DFT (r2SCAN) gives FeBe4Al (F-43m) a bulk elastic modulus of 138 GPa.
DFT-PBE gives Ir1 Lu2 Os1 (Fm-3m, cubic) (no spin) a bulk elastic modulus of 147 GPa.
r2SCAN+rVV10 predicts that Al1 O6 Ti2 Tl1 (Immm, orthorhombic) has a bulk elastic modulus of 88 GPa.
DFT (r2SCAN) gives Ba1 Pb1 Pt2 (P6₃/mmc, hexagonal) a bulk elastic modulus of 63 GPa.
r2SCAN+rVV10 predicts that As2 Pt1 Rb2 (Cmcm, orthorhombic) has a bulk elastic modulus of 24 GPa.
DFT (r2SCAN) predicts that P1 Re1 Ru1 (Pnma, orthorhombic) has a bulk elastic modulus of 294 GPa.
DFT (r2SCAN) predicts that Be3 Lu1 Os2 (P6/mmm, hexagonal) has a bulk elastic modulus of 175 GPa.
DFT (r2SCAN) gives La1 Pd1 Sb2 (P4/nmm, tetragonal) a bulk elastic modulus of 68 GPa.
DFT (r2SCAN) gives Co3 In1 S2 Sn1 (R-3m, rhombohedral) a bulk elastic modulus of 113 GPa.
r2SCAN+rVV10 gives CsMgBr3 (P63/mmc) a bulk elastic modulus of 18 GPa.
DFT-PBE predicts that Li4 O5 Zn3 (I-4m2, tetragonal) has a bulk elastic modulus of 98 GPa.
DFT (r2SCAN) predicts that LiCaF3 (Pnma) has a bulk elastic modulus of 76 GPa.
DFT (r2SCAN) gives Os2 U2 W1 (Cmcm, orthorhombic) a bulk elastic modulus of 187 GPa.
r2SCAN+rVV10 gives F6 Re1 Tl2 (Fm-3m, cubic) a bulk elastic modulus of 27 GPa.
DFT (r2SCAN) gives Al1 Cu1 S2 (R3m, rhombohedral) a bulk elastic modulus of 99 GPa. As measured, Al1 Cu1 S2 (chalcopyrite, I-42d) has a bulk modulus of 94 GPa.
r2SCAN+rVV10 gives Tl2C15F2 (P321) a bulk elastic modulus of 99 GPa.